Simulation summary

Calculations on a Cl<sub>i</sub> center in β-SnS (Cmcm) with r²SCAN+rVV10, against HSE06's band edges yield a donor ionisation energy (E<sub>C</sub> − E<sub>D</sub>) of 0.02 eV, an E<sub>A</sub> − E<sub>V</sub> of 0.55 eV and a min(E<sub>T</sub> − E<sub>V</sub>, E<sub>C</sub> − E<sub>T</sub>) for the deepest defect level of 0.02 eV.